Simulation summary

Task: estimate the result of a mean-field microkinetic model on rev-vdW-DF2 (worse than guessing on published processes) for a thermal ALD process for MoSi2 with a Mo(C6H6)2 dose, then a SiH3CH3 dose, on Mo/Si-terminated tetragonal MoSi2(110) (doses: 10 Pa for 2 s then 100 Pa for 10 s, with 5 s purges) (remark: this model missed its lab check; the model has no sink for the precursor's carbon, so any that stays limits growth; no growth of MoSi2, with solid C favoured; that may be false, as this functional puts deposition too far uphill).
Answer: net number of Mo atoms deposited per unit area per cycle at 400 °C 0.00 atoms/nm² and net number of Si atoms deposited per unit area per cycle at 400 °C 0.00 atoms/nm²